Computed values

Co2Au10InSn3 (space group Cm, #8) by HSE06 (remark: doubtful: it includes the strain energy of another functional's geometry) → mixing energy relative to CoAu5In2 and CoAu5Sn2 in the Pm structure -29.24 meV per atom